Calculated properties

At the vdW-DF2 level, atomic F/Cu(110), clean surface (coverage 0.93 per nm²) shows a minimum F-Cu distance between adsorbate F and surface Cu of 2.00 Å.